First-principles data

[OFR2] hexagonal Ti3ZnN2 (P6_3/mmc) (remark: doubtful: it includes the strain energy of another functional's geometry): formation enthalpy = -1.43 eV/atom
[SevenNet-0 (machine-learned potential)] Ir5Ni3 (Cmmm): formation enthalpy = 0.03 eV/atom
[MACE-MPA-0 (machine-learned potential)] tetragonal Co2Cu (I4/mcm): formation enthalpy = 0.39 eV/atom
[GAM] PbSb2S4 (R-3m) (remark: doubtful: it includes the strain energy of another functional's geometry): formation enthalpy = -0.14 eV/atom
[BEEF-vdW] monoclinic HfTiTe4 (C2/m): formation enthalpy = -0.73 eV/atom
[MS-PBEl] Ga4NPAs2 (P3m1) (remark: doubtful: it includes the strain energy of another functional's geometry): formation enthalpy = -0.14 eV/atom
[PET-OMat-S (machine-learned potential)] monoclinic Pt3CoGe4 (Pm): formation enthalpy = -0.41 eV/atom
[PET-OMat-S (machine-learned potential)] In8NAs4Sb3 (R3m): formation enthalpy = -0.03 eV/atom